## NiF3 in C2/m, No. 12
r2SCAN+U+rVV10 results
elastic stiffness C44: 7.5 GPa
elastic stiffness C55: 13.1 GPa
elastic stiffness C66: 32.3 GPa
elastic stiffness C15: 1.0 GPa
elastic stiffness C25: 0.4 GPa
elastic stiffness C35: 0.9 GPa

## KAlPo2 in I4/mcm, No. 140
r2SCAN+rVV10 results
elastic stiffness C11: 33.4 GPa
elastic stiffness C12: 14.8 GPa
elastic stiffness C13: 10.8 GPa
elastic stiffness C33: 58.7 GPa
elastic stiffness C44: 15.0 GPa
elastic stiffness C66: 13.0 GPa

## Nb3NiC in Cmcm
DFT-r2SCAN results
elastic stiffness C44: 99.8 GPa
elastic stiffness C55: 111 GPa
elastic stiffness C66: 90.6 GPa

## Cu2AuGeSe4 in I-42m, No. 121
DFT-r2SCAN results
elastic stiffness C11: 87.0 GPa
elastic stiffness C12: 64.1 GPa
elastic stiffness C13: 61.2 GPa
elastic stiffness C33: 83.5 GPa
elastic stiffness C44: 26.0 GPa
elastic stiffness C66: 34.4 GPa